Computed values

## rhombohedral Bi1 Na1 O6 Sc2 (#146), neutral oxygen vacancy (4-fold site), 40-atom host supercell, chemical potentials taken from the elemental phases
HSE06 results
remark: doubtful: it includes the strain energy of another functional's geometry
formation enthalpy: 2.19 eV

## monoclinic CdGeO3 (cadmium metagermanate) (#15), (001) surface, 7.9 Å thick film
MACE-MPA-0 (machine-learned potential) results
γ_surf: 0.96 J m-2